Calculated properties

When La3ThAs4 (space group Cmmm) (species: O2, start: crystal) is calculated with r2SCAN meta-GGA (remark: the crystal is unstable), the energy liberated on incorporation of O2 is 9.91 eV per molecule.